DFT results

formula & space group & system & functional & remark & result \\
\hline
4H-SiC & - & P_{Si}–C_{Si} pair, 4H polytype, charge +1, on the Si site with 4 C at 1.88 to 1.89 Å, atom: C with 4 C at 1.66 to 1.72 Å, part of the defect & HSE06 ΔSCF on r2SCAN geometries & such values missed their lab check & C 1s binding energy minus its site-averaged value in the defect-free lattice 3.98 eV \\
amorphous SiO₂ with 4.1 OH/nm² & - & tetrakis(ethylmethylamido)hafnium adsorbed on a full inhibitor layer of bis(dimethylamino)dimethylsilane (bound by SiMe2(NMe2)2 + H* → SiC4H12N* + C2H7N; 2.1 per nm²), surface cell area 1.45 nm², p = 10 Pa & transition-state theory on HSE06-D3(BJ)//r2SCAN+rVV10 & not checked against measurements; one patch of a glass that a learned potential made; the slab has a lower form; with estimated vibrations & log₁₀ of the equilibrium fractional surface coverage of the undissociated molecule at 250 °C, reactions excluded -9.2 \\
amorphous HfO₂ with 6.7 OH/nm² & - & tetrakis(dimethylamido)hafnium adsorbed on a full inhibitor layer of CF3COOH (bound by CF3COOH + OH* → C2O2F3* + H2O; 4.2 per nm²), less one molecule per cell,, surface cell area 1.19 nm², p = 10 Pa & transition-state theory on r2SCAN+rVV10 & not checked against measurements; one patch of a glass that a learned potential made; with estimated vibrations & log₁₀ of the equilibrium fractional surface coverage of the undissociated molecule at 250 °C, reactions excluded -6.9 \\
decomposition of surface-bound C₂H₂ to surface-bound CHC and hydrogen adatom on Mo(110) & - & - & rev-vdW-DF2 & this method missed its lab check & E_TS − E_IS, with the adsorbed reactant as initial state 1.07 eV; E_a,app (from the gas-phase reactant) -3.06 eV \\
free-standing (111) slab of polar orthorhombic (Pca21) ZrO₂ with 8 cation layers & - & without surface passivation, polar axis along [001] & r2SCAN+rVV10 & not checked against measurements & effective CN in cation plane 1, counted from the surface toward which the polarization points 5.4; effective CN in cation plane 2, counted from the surface toward which the polarization points 6.7; effective CN in cation plane 3, counted from the surface toward which the polarization points 6.6; effective CN in cation plane 4, counted from the surface toward which the polarization points 6.5; effective CN in cation plane 5, counted from the surface toward which the polarization points 6.5; effective CN in cation plane 6, counted from the surface toward which the polarization points 6.5 \\
amorphous WO₃ surface bearing 4.1 OH groups per square nanometer, a model of the native oxide on W metal & - & reaction O-[C3H9Si]* + HfCl4 → O-HfCl3* + [C3H9Si]Cl at a full inhibitor layer of (dimethylamino)trimethylsilane (bound by SiMe3(NMe2) + H* → SiC3H9* + C2H7N; 2.7 per nm²), less one molecule per cell,, in-plane cell area 1.46 nm² & ωB97M-V//r2SCAN+rVV10 & not checked against measurements; one patch of a glass that a learned potential made & E_TS relative to the separated reactants 0.84 eV; activation energy from the adsorbed state 2.12 eV; E(adsorbed products) − E(separated reactants) -0.88 eV; ΔE_rxn (separated reactants → separated products) -0.20 eV \\
alpha-Al₂O₃ & - & B_{Al} center & HSE06 hybrid DFT & a further charge may be stable & lowest charge state that is stable -2 e \\
dissociative electron attachment to gas-phase CF₃CH=CHF forming CHFCHCF₂⁻ + F & - & parent molecule: (E)-1,3,3,3-tetrafluoropropene & r2SCAN-D4//ωB97X-D3(BJ) & not checked against measurements & thermochemical threshold E_th(0 K) 4.10 eV \\
gaseous Ru(CO)4(SMe2) & - & - & ωB97M-V//PBE0-D3(BJ) & - & ground-state spin multiplicity (2S+1) 1 \\
bare Ru(0001) surface & - & reaction Hf(MeCp)2Me(OMe) → Hf(MeCp)2(OMe)* + Me* (Hf(MeCp)2Me(OMe) = methoxo(methyl)bis(methylcyclopentadienyl)hafnium) at a full inhibitor layer of butylphosphonic acid (bound by BuPO3H2 → PC4H10O3* + ½ H2; 5.7 per nm²), less one molecule per cell,, surface cell area 1.57 nm², p = 10 Pa & transition-state theory on optB88-vdW//r2SCAN+rVV10 & not checked against measurements; a surface atom is drawn up, over an unknown barrier; from a constrained structure, not a true saddle; its electronic state is in doubt; the reference layer relaxed to a lower form; with estimated vibrations & log k (base 10, k in s⁻¹) for the surface reaction from the adsorbed state at 250 °C -61.4 \\
non-crystalline InGaZnO₄ & - & nearest metal to an H on metal at an O vacancy holding two H (charge 0) & LAK ΔSCF on r2SCAN geometries & not checked against measurements; a learned potential made the glass; some sites include a lasting rearrangement of the glass & In 3d BE shift vs. the defect-free film's In mean (highest of 8 sites occupied by In) 0.24 eV; 1-standard-deviation spread of the In 3d XPS chemical shift over the 8 sites at which that atom is indium 0.16 eV \\
clean Si(001)-(2×1) & - & neutral Sn atom on Si's site, in-plane supercell area 2.36 nm² & HSE06-D3(BJ)//r2SCAN+rVV10 & r2SCAN+rVV10 missed its lab check & segregation energy from layer 9 to layer 6, negative if favorable -0.02 eV \\
anatase TiO₂ & #141 & Ga_{Ti} center & HSE06 hybrid DFT & this charge state isn't settled & Ga–O nearest-neighbour bond length for charge +3 1.83 angstrom; Δr(Ga) from the lattice site, q = +3 0.28 angstrom; Ga–O nearest-neighbour bond length for charge +2 1.81 angstrom; Δr(Ga) from the lattice site, q = +2 0.56 angstrom; Ga–O nearest-neighbour bond length for charge -1 1.96 angstrom; Δr(Ga) from the lattice site, q = -1 0.00 angstrom \\
short-circuited Mo(110)/Hf₀.₅Zr₀.₅O₂(001)/Mo(110) capacitor with a polar Pca2_1 film & - & 8 cation planes thick, ordered alloy, bcc Mo strained to fit the film, abrupt single-domain model, polarization counted from cubic fluorite, with Ti in place of all the outermost cations at its top interface, polarized toward the top interface, planes counted from the interface that the polarization points away from & r2SCAN+rVV10 & not checked against measurements & avg. cation Bader charge, cation plane no. 1 2.46 e; avg. cation Bader charge, cation plane no. 2 2.67 e; avg. cation Bader charge, cation plane no. 3 2.67 e; avg. cation Bader charge, cation plane no. 4 2.67 e; avg. cation Bader charge, cation plane no. 5 2.67 e; avg. cation Bader charge, cation plane no. 6 2.67 e \\
gas-phase ligand exchange Si(CH3)3(N(CH3)2) + Zn(C2H5)2 → Si(CH2CH3)(CH3)3 + Zn(N(CH3)2)(C2H5) & - & - & r2SCAN-D4//ωB97X-D3(BJ) & not checked against measurements & activation enthalpy ΔH‡ at 298 K for the singlet pathway from isolated reactants 117.9 kJ/mol \\
C at the Σ27 (115)[1-10] symmetric tilt grain boundary in fcc Cu & - & solute in interstitial positions, 1.0 per nm² of boundary area & r2SCAN meta-GGA & may depend on the cell's size & min. C-Cu interatomic distance, d_min 1.96 angstrom; Bader charge of the C solute -1.04 e; grain boundary expansion relative to the clean boundary, measured along the boundary normal 0.04 angstrom \\
amorphous Si3N4 with 4.3 NH2 and 4.3 NH per nm² & - & iodoethane adsorbed, 1.16 nm² cell, gas at 10 Pa & transition-state theory on rev-vdW-DF2//r2SCAN+rVV10 & not checked against measurements; one patch of a glass that a learned potential made; the slab has a lower form & log₁₀ of the equilibrium fractional surface coverage of the undissociated molecule at 250 °C, reactions excluded -8.1 \\
pre-reactive complex in the gas-phase insertion reaction of WCl₅ with SiH₂ to give W(SiH₂Cl)Cl₄ & - & total electron spin 1/2 & r2SCAN-D4//ωB97X-D3(BJ) & not checked against measurements; strong spin-orbit coupling is left out & ΔH_298 with respect to the isolated reactants -130.3 kJ/mol \\
t-Hf₀.₅Zr₀.₅O₂ (space group P42/nmc) with 3.12% Ge on cation sites and 1.56% uncompensated V_O per O site & - & σ = 0, single SQS configuration, Zr₁₆Hf₁₅GeO₆₃ & r2SCAN+rVV10 & not checked against measurements; the tetragonal cell is distorted, and is tetragonal only on average; the atoms moved further after the cell was relaxed, which leaves some stress & bulk modulus (Voigt–Reuss–Hill average) 207 GPa; polycrystalline shear modulus in the Hill approximation 71 GPa \\
gaseous PdF3 & - & name: palladium trifluoride & ωB97M-V without VV10//ωB97X-D3(BJ) & not checked against measurements & static isotropic electronic polarizability α_iso 5.66 Å3 \\
amorphous Ga2O3 & - & Ga atom (bonded to 5 O; to 4 O without the defect; 3.34 Å from the defect) at an O vacancy holding one H (charge -1; as H on metal; the missing O was bonded to 3 Ga; nearest metals Ga at 1.6 Å, Ga at 1.6 Å, Ga at 2.1 Å, Ga at 3.3 Å and Ga at 3.4 Å) & HSE06 on r2SCAN geometries & such values missed their lab check; a learned potential made the glass; metals trap two of the electrons, and in HSE06 such forms are almost never as stable as charge +1 & nuclear quadrupole coupling constant C_Q of ⁷¹Ga 11.4 MHz \\
gas-phase dissociative ionization e⁻ + Y(EtCp) → Y⁺ + EtCp + 2 e⁻ & - & - & PBE0-D3(BJ)//ωB97X-D3(BJ) & not checked against measurements; a ground state's spin is unsure & thermochemical threshold E_th(0 K) 10.15 eV \\
gas-phase dissociative attachment (e + Ru(C₂H₄)(CO)₃ → C₂H₄ + Ru(CO)₃⁻) & - & - & ωB97M-V//ωB97X-D3(BJ) & not checked against measurements & thermochemical threshold E_th(0 K) -0.15 eV \\
TiN (100), bare & - & reaction AlHMe2 → C2H6Al* + H* (by C-H scission, with the H going to the surface's N; AlHMe2 = hydridodimethylaluminium), in-plane cell area 1.16 nm² & r2SCAN+rVV10 & - & q_B(reacting Ti, TS) from Bader charge analysis 1.88 e; q_B(reacting N, TS) from Bader charge analysis -1.74 e; q_B(reacting C, TS) from Bader charge analysis -1.18 e; q_B(reacting H, TS) from Bader charge analysis 0.34 e \\
reaction Rh(acac)2* + H* → Rh(acac)* + Hacac* on Al/Rh-terminated RhAl(110) & - & Hacac: acetylacetone (enol), acac: acetylacetonate & harmonic transition-state theory on optB88-vdW//rev-vdW-DF2 & the same calculation in rev-vdW-DF2 missed its lab check on barriers; the barrier may be far too high, as the path may not begin at the reactant's lowest pose; only an estimate, as no saddle converged & log₁₀(k_1/s⁻¹), forward step, per site with θ = 1 for each adsorbed reactant, T = 200 °C -1.7; log₁₀(k_1/s⁻¹), forward step, per site with θ = 1 for each adsorbed reactant, T = 300 °C 1.0; log₁₀(k_1/s⁻¹), forward step, per site with θ = 1 for each adsorbed reactant, T = 400 °C 2.8; base-10 logarithm of the per-site reverse rate constant in s⁻¹ at 300 °C and unit coverages 2.3 \\
layered hexagonal phase of AlN containing magnesium at 16.7% and zirconium at 16.7% of the cation sites, constrained to stay flat & - & σ = 0, single SQS configuration, Al₃₂Mg₈Zr₈N₄₈ & r2SCAN+rVV10 & - & effective CN of Al 4.4; average bond distance of Al to its bonded neighbors 1.964 angstrom; effective CN of Mg 4.8; average bond distance of Mg to its bonded neighbors 2.102 angstrom; effective CN of Zr 4.8; average bond distance of Zr to its bonded neighbors 2.100 angstrom \\
gaseous TaEtCl2 & - & name: dichloro(ethyl)tantalum & ωB97M-V without VV10//ωB97X-D3(BJ) & not checked against measurements; a ground state's spin is unsure & static isotropic electronic polarizability α_iso 14.9 Å3 \\
the reaction Rh(CH2CHCHCH2)(Cp)* + H* → Rh(CH2CHCHCH2)* + CpH* on Rh(111) & - & - & harmonic transition-state theory on optB88-vdW//rev-vdW-DF2 & the same calculation in rev-vdW-DF2 missed its lab check on barriers; the saddle is only one stage's, and another may be higher; a lower path, on which other bonds change too, may exist; DFT didn't follow the whole path & log₁₀(k_1/s⁻¹), forward step, per site with θ = 1 for each adsorbed reactant, T = 200 °C -2.7; log₁₀(k_1/s⁻¹), forward step, per site with θ = 1 for each adsorbed reactant, T = 300 °C 0.0; log₁₀(k_1/s⁻¹), forward step, per site with θ = 1 for each adsorbed reactant, T = 400 °C 1.9; base-10 logarithm of the per-site reverse rate constant in s⁻¹ at 300 °C and unit coverages 0.8 \\
anatase TiO₂ with 1 Ti replaced by Zr in a supercell of 8 formula units & - & film orientation: (101), biaxial strain: +2%, SG: P1 & DFT (PBEsol) & not checked against measurements & E(strained) − E(stress-free) 22.7 meV per formula unit; average in-plane stress (tensile positive) 5.0 GPa \\
Si(100)-(2×1) slab with one NH₂ at the same end of every dimer in a row and one H at the opposite end & - & C atom (in CO; bonded to O, and to N and Si of the surface) of reacted CO (turned into CH2NO (with NH2 from the slab, on Si)), 0.85 nm⁻² coverage & PBEsol ΔSCF on r2SCAN+rVV10 geometries & not checked against measurements; other products may be lower; less sure, as electrons probably drifted into a level that the hole pulls down & C 1s binding energy shift relative to C bonded to O in gas-phase CO -5.43 eV \\
cubic CaF₂ & - & Cᵢ center & r2SCAN meta-GGA & the spin is unsure; a lower state may be missing & C local moment for q = +1 (PAW sphere) 0.49 Bohr magnetons; C local moment for q = 0 (PAW sphere) 0.88 Bohr magnetons; C local moment for q = -1 (PAW sphere) 0.41 Bohr magnetons; C local moment for q = -2 (PAW sphere) 0.82 Bohr magnetons; C local moment for q = -3 (PAW sphere) 0.41 Bohr magnetons \\
gas-phase abstraction Ru(cymene)(tmm) + OH → Ru(cyclo[C(CH(CH3)2)CHCHC(CH2)CHCH])(tmm) + H2O & - & cymene: p-cymene, tmm: trimethylenemethane & ωB97X-D3(BJ) & - & ΔS‡ (298 K, 1 bar, doublet path, vs. separated reactants) -165.0 J/(mol K); zero-point energy of the doublet transition state relative to the separated reactants 0.5 kJ/mol \\